Computed values

## sigma-9 (114)[1-10] symmetric tilt grain boundary in bcc Mo containing Re, areal solute density 1/0.84 nm⁻²
PBEsol results
remark: only its sign in r2SCAN was checked against measurements
Rice-Wang change in the work of separation per solute atom (negative if embrittling) (solute left where the cleavage finds it): 0.66 eV

## dimethylaluminium chloride on Si(110) terminated by one H per top-layer Si atom, undissociated, 0.80 molecules/nm²
RPBE-D3//r2SCAN+rVV10 results
remark: not checked against measurements; counts from the monomer, though the vapour can be largely dimers
adsorption energy (negative if bound): -0.46 eV

## O-deficient, Sr-doped monoclinic ZrO2 (P21/c), 3.12% of cation sites holding Sr and 1.56% of O sites empty for charge neutrality, +3% biaxial strain relative to the polar phase's (001) plane, lowest-energy orientation for this phase, one Zr31SrO63 SQS cell
r2SCAN+rVV10 results
remark: not checked against measurements
shortest edge of the pseudocubic cell: 5.128 Å
middle edge of the pseudocubic cell: 5.218 Å
longest edge of the pseudocubic cell: 5.440 Å

## clean Si-Co-Si trilayer-terminated CoSi2(111), C atom (in C2H6ClSi; bonded to 3 H and Si; one of 2 alike) of reacted SiMe2Cl2 (split into C2H6ClSi (on Co) and Cl (on Co and Si)), at a coverage of 0.91/nm²
r2SCAN+rVV10 results
remark: other products may be lower
bond length C-H: 1.09 Å
bond length C-Si: 1.88 Å
height above the adsorbate-free surface's top heavy atom: 2.8 Å

## melt-quenched amorphous InGaZnO4 (quench rate 270 K/ps), O atom (bonded to 1 In, 1 Ga and 1 Zn at 1.79 to 2.07 Å), pristine structure from quench run 1
r2SCAN results
remark: such values missed their lab check; a learned potential made the glass
quadrupole coupling C_Q of ¹⁷O: 4.95 MHz
field-gradient asymmetry η: 0.59

## polar orthorhombic (Pca21) Hf0.5Zr0.5O2 with Ti on 6.25% of the cation sites, (111) film at 0% biaxial strain, one quasi-random Hf15Zr15Ti2O64 cell, uniform polarization reversal with the polar and spacer layers swapping roles
r2SCAN results
remark: not checked against measurements
energy of the reversed state relative to the start, with the dopants left in place: 0.0 meV per formula unit
spontaneous polarization (half the charge switched along c): 50.3 μC/cm²

## gas-phase reaction Ti(OtBu)4 + HF → TiF(OtBu)3 + tBuOH
transition-state theory on ωB97M(2)//PBE0-D3(BJ) results
remark: not checked against measurements; the reactants first form a complex; the barrier from the reactants' complex may be much higher
log10 of the rate per molecule in s⁻¹ under 100 Pa of the co-reactant (200 °C): 3.9
log10 of the rate per molecule in s⁻¹ under 100 Pa of the co-reactant (300 °C): 3.5
log10 of the rate per molecule in s⁻¹ under 100 Pa of the co-reactant (400 °C): 3.3

## a-In–Ga–Zn–O with cation ratio In:Ga:Zn = 2:1:1, O atom (bonded to 2 In, 1 Ga and 1 Zn; 3.58 Å from the defect) at an O vacancy holding one H (charge -1; as H on metal; the missing O was bonded to 3 In and 1 Zn; nearest metals Zn at 1.9 Å, In at 2.2 Å, In at 2.2 Å, In at 2.8 Å and Zn at 3.5 Å)
r2SCAN results
remark: such values missed their lab check; a learned potential made the glass; it may ionize in a larger cell; metals trap two of the electrons, and in HSE06 such forms are almost never as stable as charge +1
quadrupole coupling C_Q of ¹⁷O: 1.93 MHz
field-gradient asymmetry η: 0.59

## gas-phase reaction Y(Me-amd)3 + H2O → Y(OH)(Me-amd)2 + HMe-amd, Me-amd: N,N'-dimethylacetamidinato
transition-state theory on PBE0-D3(BJ) results
remark: not checked against measurements; the saddle lies below the separated products; the reactants first form a complex; the barrier from the reactants' complex may be much higher
log10 of the rate per molecule in s⁻¹ under 100 Pa of the co-reactant (200 °C): 6.7
log10 of the rate per molecule in s⁻¹ under 100 Pa of the co-reactant (300 °C): 6.8
log10 of the rate per molecule in s⁻¹ under 100 Pa of the co-reactant (400 °C): 6.0

## bare RuAl(110), surface Ru atom (bonded to H, 6 Al and 4 Ru, and to C and Zn of the adsorbate; 0.2 Å above the adsorbate-free surface's top heavy atom; one of 2 alike) beside intact adsorbed ZnEt2, coverage 1.00 per nm²
r2SCAN+rVV10 results
remark: at best metastable, as a reacted form is lower
bond length Ru-Zn (to the adsorbate): 2.65 Å

## bare (110) face of tungsten, HfCl4 adsorbed on a full inhibitor layer of C6H6 (bound by C6H6 → C6H5* + ½ H2; 2.7 per nm²), less one molecule per cell,, in-plane cell area 1.48 nm²
transition-state theory on rev-vdW-DF2//r2SCAN+rVV10 results
remark: not checked against measurements; with estimated vibrations
Arrhenius activation energy of molecular desorption (250 °C): 2.39 eV
log10 of the rate constant of molecular desorption in s⁻¹ (150 °C): -10.1
log10 of the rate constant of molecular desorption in s⁻¹ (250 °C): -4.7
log10 of the rate constant of molecular desorption in s⁻¹ (350 °C): -1.0

## the gas-phase dissociative ionization e⁻ + GeH2(PH3) → GeH2 + PH3⁺ + 2 e⁻
B2GP-PLYP-D3(BJ)//ωB97X-D3(BJ) results
remark: not checked against measurements
thermochemical threshold energy at 0 K: 10.57 eV

## low-cristobalite SiO2(101) with 4.9 single silanol groups per square nanometre, reaction O-Zr(NMe2)3* + H → O-Zr(NMe2)2* + HNMe2 (ligand's removal by a hydrogen atom; following O-H* + Zr(NMe2)4 → O-Zr(NMe2)3* + HNMe2; the grafted Zr is bonded to one O and one OH of the surface), in-plane supercell area 1.63 nm²
r2SCAN+rVV10 results
remark: an electron probably moves on adsorption; the surface has already gained unpaired spins
zero-point correction to the activation barrier (from the adsorbed state): -0.02 eV
zero-point correction to the adsorption energy before reaction: 0.16 eV

## amorphous ternary oxide containing indium and gallium in a mole ratio of 1 to 5, O atom (bonded to 3 In and 1 Ga at 1.84 to 2.55 Å), pristine structure from quench run 2
r2SCAN results
remark: such values missed their lab check; a learned potential made the glass
quadrupole coupling C_Q of ¹⁷O: 2.50 MHz
field-gradient asymmetry η: 0.62

## a-In–Ga–Zn–O with cation ratio In:Ga:Zn = 4:2:3, Ga atom (bonded to 4 O; 3.02 Å from the defect) at an O vacancy holding one H (charge +1; as H on metal; the missing O was bonded to 3 In; nearest metals In at 2.0 Å, In at 2.2 Å, In at 2.2 Å, Ga at 3.0 Å and Zn at 3.1 Å)
r2SCAN results
remark: not checked against measurements; a learned potential made the glass; without the cell's charged background, about 0.2 eV higher per unit of positive charge; with the core hole its sign may differ
initial-state Ga 1s binding-energy shift (relative to its element's mean in the defect-free film): -0.28 eV
initial-state Ga 1s binding-energy shift (relative to the same atom without the defect): 0.24 eV

## antipolar orthorhombic (Pbca) HfO2 doped with 3.12 cat.% Te, unstressed, disorder represented by a single Hf31TeO64 quasirandom cell
LDA results
remark: not checked against measurements
energy relative to the polar Pca21 phase: -15.5 meV per formula unit

## amorphous SiN:H containing 20 at.% hydrogen (modeled as Si44N62H26), reaction Si-H + CH3OH → Si-OCH3 + H2 of one molecule with one Si-H bond, single site chosen for low TS energy, bond length: 1.48 Å, attacked Si coordination: 1 H + 3 N, leaving H coordination: 1 Si
r2SCAN+rVV10 results
remark: not checked against measurements; the glass is a bond-switching model
energy of the molecule beside the bond before it reacts (relative to the free gas and the empty glass): -0.86 eV

## gas-phase dissociation GeCl3(OiPr) → GeCl2(OiPr) + Cl
r2SCAN-D4//ωB97X-D3(BJ) results
remark: not checked against measurements
bond dissociation energy at 0 K: 3.77 eV

## interstitial O in a stack of monoclinic HfO2(010) between TiN(001) electrodes with 7.5 extra O per nm², depth in electrode 2.4 Å (from interface 1), sheet density 9.4×10¹³ cm⁻²
PBEsol results
remark: one site in one model; the defect moves or rebonds away from this site; includes a wider rearrangement of the stack; not checked against measurements
formation energy at the electrode's Fermi level (against O2 molecules): -0.85 eV

## ZnO (wurtzite), Li content 8.33% and In content 8.33% of cation sites, zero stress, single Zn40Li4In4O48 SQS, homogeneous polarization switching via the nonpolar h-BN-like phase
LDA results
remark: not checked against measurements
switching barrier: 78.6 meV per formula unit
energy of the reversed state relative to the start, with the dopants left in place: 0.2 meV per formula unit
spontaneous polarization (half the charge switched along c): 82.1 μC/cm²

## hydroxyl-terminated α-Al2O3(0001) at a bridging OH coverage of 15.3 nm⁻², C atom (bonded to 3 H and Al; one of 3 alike) of intact adsorbed AlMe3, at a coverage of 0.73/nm²
HSE06 ΔSCF on r2SCAN+rVV10 geometries results
remark: its lab check passed, but had no case like this
core-level C 1s binding energy (from the vacuum level of the adsorbate-free surface, calibrated to one measured line): 287.64 eV

## HfZrO4 (Pc), Mn migration by the interstitial mechanism, an ordered alloy, path: the lowest for long-range travel along one line, charge 0
r2SCAN results
remark: a change of spin could lower the barrier; a rival form or path lies close; the supercell may bias an open shell's anisotropy; not checked against measurements
lowest principal value of the saddle's elastic dipole less the ground state's orientation average (positive if it expands the crystal): -0.9 eV
middle principal value of the saddle's elastic dipole less the ground state's orientation average (positive if it expands the crystal): 5.4 eV
highest principal value of the saddle's elastic dipole less the ground state's orientation average (positive if it expands the crystal): 14.9 eV

## gas-phase dissociative electron attachment e⁻ + TeCl(NEtMe) → TeCl + NEtMe⁻
CCSD(T)//ωB97X-D3(BJ) results
remark: not checked against measurements
thermochemical threshold energy at 0 K: 1.40 eV

## V_O defect in amorphous Ga-Zn oxide, Ga/Zn = 2/1, structure 5, 168 atoms per cell
HISS results
remark: a learned potential made the glass; not checked against measurements; a lower path may be missing
long-range migration barrier from the deepest site (charge +2): 1.79 eV

## bare (110) face of NiAl, N atom (bonded to N and O, and to Ni of the surface) of intact adsorbed N2O, at a coverage of 1.08/nm²
r2SCAN+rVV10 results
remark: at best metastable, as a reacted form is lower
bond length N-N: 1.29 Å
bond length N-O: 1.37 Å
bond length N-Ni (to the surface): 2.06 Å
height above the adsorbate-free surface's top heavy atom: 1.7 Å

## gaseous WCl4(NH2)⁺, singlet, cation of: amidotetrachlorotungsten
ωB97X-D3(BJ) results
shortest W-Cl distance (center to ligand): 2.199 Å
longest W-Cl distance (center to ligand): 2.233 Å
W-N distance: 1.901 Å
smallest Cl-W-Cl angle: 93 degrees
largest Cl-W-Cl angle: 168 degrees
smallest Cl-W-N angle: 84 degrees

## H_i in a-In2O3, sample mean
DD-PBE0 + transition-state theory with r2SCAN prefactors results
remark: a learned potential made the glass; the activation energy is too high, to judge by measurements
log10 of the defect's diffusivity in cm²/s (charge +1, at 100 °C): -18.3
log10 of the defect's diffusivity in cm²/s (charge +1, at 200 °C): -14.8
log10 of the defect's diffusivity in cm²/s (charge +1, at 300 °C): -12.4
log10 of the defect's diffusivity in cm²/s (charge +1, at 400 °C): -10.8

## Pca21-phase ZrO2 doped with 3.12% Gd and 3.12% Sc (cation-site basis) and containing 1.56% compensating O vacancies (O-site basis), unstressed, disorder represented by a single Zr30GdScO63 quasirandom cell
HSE06 results
remark: not checked against measurements; 4f levels left out
calculated band gap (counting any defect levels): 5.02 eV

## SiH3N(C(CH3)(NCH3))(CH3) adsorbed on Ni-terminated δ-Ni2Si(100) (axes b < a < c)
detailed balance with unit sticking on r2SCAN+rVV10//rev-vdW-DF2 results
remark: the same calculation in rev-vdW-DF2 missed its lab check on binding energies; some starts fell apart, so it may be short-lived
log10 of the desorption rate constant in s⁻¹ (200 °C): -14.3
log10 of the desorption rate constant in s⁻¹ (300 °C): -8.3
log10 of the desorption rate constant in s⁻¹ (400 °C): -4.2

## aqueous cleavage of the Hf-O bond of Hf(OH)3-OSi(OH)3 (a cluster model of a silicate of Hf) by acid hydrolysis with H3O⁺, 3 additional explicit water molecules, 1 M etchant, hydrolysis
ωB97M-V/C-PCM//B3LYP-D4 results
remark: this method missed its lab check; the change with temperature is unreliable; the metal has fewer neighbors than in many solids, so may react far more easily than its film; the metal may hold too few waters; ωB97M-V's barriers on metals are below measured ones; forms with a further bridge, which can be much lower, were left out
log10 of the Eyring rate per bond in s⁻¹ (80 °C, 1 mol/L of etchant): -0.2
log10 of the Eyring rate per bond in s⁻¹ (160 °C, 1 mol/L of etchant): 2.0

## pristine wurtzite ZnO(10-10), surface Zn atom (bonded to 3 O, and to N of the adsorbate; 0.1 Å above the adsorbate-free surface's top heavy atom) beside the adsorbed product of the step SiMe3(NMe2) → SiMe3* + NMe2*, at a coverage of 0.75/nm²
r2SCAN on r2SCAN+rVV10 geometries results
remark: the product may have lower forms
Bader charge of Zn (ground state): 1.24 e
Bader charge of Zn (with the core hole, counting its charge): 1.79 e

## dissociation of adsorbed SiF3I into adsorbed SiF3 and adsorbed I on the Ru/Si-terminated (110) surface of CsCl-type RuSi
RPBE//rev-vdW-DF2 results
remark: not checked against measurements
reaction energy (each species adsorbed separately): -1.29 eV